Computed values

Ta2Fe3Ga in P63/mmc was studied in r2SCAN+DMFT at 600 K with a fixed double counting, paramagnetic, with an assumed rate for phonons, where its DMFT-calculated specific electrical resistance at 600 K equals 96 micro-ohm cm.
Pd₄Fe₅ in I4/mmm was studied in r2SCAN+DMFT at 600 K with a fixed double counting, paramagnetic, with an assumed rate for phonons, where its DMFT-calculated specific electrical resistance at 600 K equals 104 micro-ohm cm and its S(600 K) from paramagnetic DMFT equals -6 uV/K.
MnTi₃ in Fm3̄m (double counting: fixed, bands: r2scan, kelvin: 600) was studied in r2SCAN+DMFT at 600 K with a fixed double counting, paramagnetic, with an assumed rate for phonons (remark: with mostly assumed scattering), where its DMFT-calculated specific electrical resistance at 600 K equals 34 micro-ohm cm and its DFT+DMFT thermopower S(600 K) equals -2.4 uV/K.
Within r2SCAN+DMFT at 600 K with a fixed double counting, paramagnetic, with an assumed rate for phonons, Ga₄Ni₉Mn₃ in P4/mmm is found to have a DMFT-calculated specific electrical resistance at 600 K of 105 micro-ohm cm and a S(600 K) from paramagnetic DMFT of -2 uV/K.
Ru₁₃Mn₃ in Amm2 was studied in r2SCAN+DMFT at 600 K with a fixed double counting, paramagnetic, with an assumed rate for phonons, where its DMFT-calculated specific electrical resistance at 600 K equals 20 micro-ohm cm and its DFT+DMFT thermopower S(600 K) equals -5.2 uV/K.
Within r2SCAN+DMFT at 600 K with a fixed double counting, paramagnetic, with an assumed rate for phonons, Co₃Fe₂Ge in P3̄m1 is found to have a DMFT-calculated specific electrical resistance at 600 K of 153 micro-ohm cm and a S(600 K) from paramagnetic DMFT of -26 uV/K.
inverse Heusler AlCoFe₂ (double counting: fixed, bands: r2scan, kelvin: 600) was studied in r2SCAN+DMFT at 600 K with a fixed double counting, paramagnetic, with an assumed rate for phonons, where its DMFT-calculated specific electrical resistance at 600 K equals 205 micro-ohm cm and its DFT+DMFT thermopower S(600 K) equals -16.2 uV/K.
Within r2SCAN+DMFT at 600 K with a fixed double counting, paramagnetic, with an assumed rate for phonons, Os₁₇Re₁₂ in I4̄3m (remark: with mostly assumed scattering) is found to have a DMFT-calculated specific electrical resistance at 600 K of 67 micro-ohm cm and a DFT+DMFT thermopower S(600 K) of -5.3 uV/K.
AlFe₂ in P3̄m1 was studied in r2SCAN+DMFT at 600 K with a fixed double counting, paramagnetic, with an assumed rate for phonons, where its DMFT-calculated specific electrical resistance at 600 K equals 109 micro-ohm cm and its DFT+DMFT thermopower S(600 K) equals -2.7 uV/K.
AlFe₃Tb₂ in R3̄m was studied in r2SCAN+DMFT at 600 K with a fixed double counting, paramagnetic, with an assumed rate for phonons, where its DMFT-calculated specific electrical resistance at 600 K equals 113 micro-ohm cm.
Pd₇Fe₅ in C2/m was studied in r2SCAN+DMFT at 600 K with a fixed double counting, paramagnetic, with an assumed rate for phonons, where its DMFT-calculated specific electrical resistance at 600 K equals 108 micro-ohm cm and its DFT+DMFT thermopower S(600 K) equals -3.1 uV/K.
Within r2SCAN+DMFT at 600 K with a fixed double counting, paramagnetic, with an assumed rate for phonons, MnGe₂ in I4/mcm is found to have a DMFT-calculated specific electrical resistance at 600 K of 102 micro-ohm cm.